Computed values

rev-vdW-DF2 predicts that the reaction of adsorbed cyclo[CCCH2CH2CH(O)CCH2CH] with adsorbed O to adsorbed cyclo[CCCH2CH2CH(O)CCHCH] and OH on Ir(100) (remark: this method missed its lab check) has an activation barrier from the separately adsorbed reactants of 1.06 eV.

r2SCAN+rVV10//rev-vdW-DF2 predicts that the reaction of adsorbed cyclo[CH(O)CHCH2CH2CHCH] with adsorbed O to adsorbed cyclo[CH(O)CHCHCH2CHCH] and OH on Rh(100) (remark: the same calculation in rev-vdW-DF2 missed its lab check) has an activation barrier from the separately adsorbed reactants of 1.48 eV.